Calculated properties

crystal	space group	system	theory	remark	result
Ni_W with an adjacent S vacancy in freestanding single-layer 2H-WS2	-	-	r2SCAN+rVV10	not checked against measurements	binding energy (positive if they attract) (between neutral defects) 1.79 eV
N2 adsorbed on (0001)-oriented ruthenium after prior adsorption of 1.9 C₅H₅ groups per nm²	-	surface cell area 1.59 nm²	rev-vdW-DF2	-	shortest bond from adsorbate N to surface Ru 1.93 Å; N-N bond length within the adsorbate 1.13 Å
amorphous In-Zn oxide (In:Zn = 1:3)	-	O atom (neighbours Zn at 1.90 Å (which has 4 O), Zn at 2.02 Å (4 O), Zn at 2.04 Å (4 O), In at 2.07 Å (5 O); 2.38 Å from the defect) at an O vacancy (charge +2; the missing O was bonded to 2 In and 2 Zn; nearest metals Zn at 2.3 Å, Zn at 2.4 Å, In at 2.5 Å, In at 2.6 Å and Zn at 2.9 Å)	r2SCAN with half a core hole	such values missed their lab check; a learned potential made the glass	shift of the onset of the O K-edge absorption (relative to the same atom without the defect) -0.20 eV; shift of the centroid of the O K-edge absorption (relative to the same atom without the defect) 0.14 eV
surface-hydroxylated α-Al2O3(0001) with bridge-bonded OH at an areal density of 15.3 nm⁻²	-	band of the antisymmetric Al-C stretch of CH3 bonded to Al (the lower in wavenumber of 2 such; 2 modes per cell) at the reacting site after the step O-SiMe3* + Al2Me6 → O-Al2Me5* + SiMe4 (earlier: SiMe3(NMe2) binds at O-H and loses NMe2 as HNMe2), cell area 1.4 nm²	r2SCAN+rVV10	such values missed their lab check in r2SCAN+rVV10; the product may have lower forms; less sure, as it couples to atoms that were held	harmonic wavenumber (intensity-weighted mean) 592 cm-1
amorphous In-Ga-O with In:Ga = 1:5	-	O atom (bonded to 1 In and 2 Ga; 3.04 Å from the defect) at interstitial H (charge -1; as a hydroxyl; nearest metals Ga at 2.4 Å, Ga at 2.7 Å, In at 2.7 Å, Ga at 2.8 Å and In at 3.2 Å)	HSE06 on r2SCAN geometries	such values missed their lab check; a learned potential made the glass; it may ionize in a larger cell; metals trap two of the electrons, and in HSE06 such forms are almost never as stable as charge +1; the sign means little, as η is near 1	quadrupole coupling C_Q of ¹⁷O 4.61 MHz
indium phosphide InP	-	P_In-Sn_In complex, charge +1, atom: In with 4 P at 2.54 to 2.62 Å, 4.1 Å from the defect	r2SCAN ΔSCF	such values missed their lab check, which had only other elements; one k-point can split like atoms by about 0.3 eV	core-level In 3d binding-energy shift (relative to the perfect crystal) 0.37 eV; initial-state part of the In 3d shift (relative to the perfect crystal) 0.41 eV; final-state (screening) part of the In 3d shift (relative to the perfect crystal) -0.04 eV
trigonal Cu-Al compound Cu2Al3	No. 164	isolated [10-10] wire in vacuum, 0.48 nm in diameter,, 9 atoms per unit cell, composition Al5Cu4	r²SCAN	partly reconstructed from the ideal cut	density of states at the Fermi level 0.265 states/(eV atom)
the reactant complex of the gas-phase ligand exchange Ir(hfac)(CO)2 + BH3 → IrH(CO)2 + BH2OC(CF3)(CHC(CF3)(O))	-	singlet; hfac: hexafluoroacetylacetonate	PW6B95-D3(BJ)//ωB97X-D3(BJ)	not checked against measurements	enthalpy at 298 K relative to the separated reactants -48.1 kJ/mol
cubic BN(111) slab	No. 216	18.8 Å thick slab, stepped cut, 5.11 × 5.11 Å surface cell, γ = 60°, B atom 1.99 Å below the topmost atom on one of the two faces	r²SCAN	may depend on the slab's thickness; the slab has begun to turn into another phase	Bader charge 2.22 e; shortest B-N distance 1.566 Å
bare, unpassivated (100) MgO	-	surface O atom (bonded to 5 Mg, and to Cl of the adsorbate; 0.2 Å above the adsorbate-free surface's top heavy atom) beside intact adsorbed ClF3, surface coverage 0.71 nm⁻²	r2SCAN on r2SCAN+rVV10 geometries	at best metastable, as a reacted form is lower	Bader charge of O (ground state) -1.27 e
complex formation step C3H4N2 + [In(C3H4N2)2(H2O)4]³⁺ ⇌ [In(C3H4N2)3(H2O)3]³⁺ + H2O in aqueous medium	-	ligand, in any protonation state: imidazole	ωB97M-V/C-PCM//B3LYP-D4 with no outer waters	the same calculation in ωB97M-V/SMD missed its lab check	log10 of the binding constant at 25 °C 10.5
wurtzite Al0.67Sc0.33N(0001) sandwiched between short-circuited Ru(0001) electrodes	-	8 cation planes thick, ordered alloy with zigzag chains of the rarer cation, hcp Ru strained to fit the film, abrupt single-domain model, with 1 N added for each outermost cation at its top interface, at the top electrode	RPBE on r2SCAN+rVV10 geometries	the same calculation in r2SCAN+rVV10 missed its lab check; includes any change in the interface's bonding	change in the electron barrier on polarization switching (pointing away from the electrode minus toward it) 0.46 eV
homogeneous gas reaction Ta(CH3O)5 + H → Ta(CH3O)4(HCHO) + H2 (abstraction by H)	-	-	ωB97M-V//ωB97X-D3(BJ)	-	Eckart tunneling factor at the highest transition state (100 °C) 3.1; Eckart tunneling factor at the highest transition state (200 °C) 2; Eckart tunneling factor at the highest transition state (300 °C) 1.6; Eckart tunneling factor at the highest transition state (400 °C) 1.4
monoclinic Hf0.5Zr0.5O2, space group P21/c, doped with strontium (6.25% of cation sites) and containing 3.12% compensating oxygen vacancies	-	epitaxial constraint: polar phase (001), biaxial strain +2%, orientation of lowest energy for this phase, 1 SQS, Hf15Zr15Sr2O62	HSE06 on r2SCAN+rVV10 geometries	not checked against measurements	calculated band gap (counting any defect levels) 5.29 eV
amorphous SiO2 with 4.1 OH per nm²	-	band of the Si-O stretch of OH bonded to Si (mixed with the motion of the slab's own bonds; the lower in wavenumber of 2 such; 4 modes per cell) at the reacting site before the step O-H* + SiMe3(NEt2) → O-SiMe2(NEt2)* + CH4, 1.5 nm² cell	rev-vdW-DF2	one small patch, and a learned potential made the glass	mean length of the stretching bonds 1.635 Å
the gas-phase protolysis TaH(CH3)3Cl + H2 → TaH2(CH3)3 + HCl	-	-	collision-limit rate theory on CCSD(T)//ωB97X-D3(BJ)	the same calculation in ωB97M-V missed its lab check on rates; no saddle was found, and the real rate may be far lower	log10 of an upper bound on the rate constant in cm³ molecule⁻¹ s⁻¹ (100 °C, high-pressure limit) -31.3; log10 of an upper bound on the rate constant in cm³ molecule⁻¹ s⁻¹ (200 °C, high-pressure limit) -26.2; log10 of an upper bound on the rate constant in cm³ molecule⁻¹ s⁻¹ (300 °C, high-pressure limit) -22.9; log10 of an upper bound on the rate constant in cm³ molecule⁻¹ s⁻¹ (400 °C, high-pressure limit) -20.6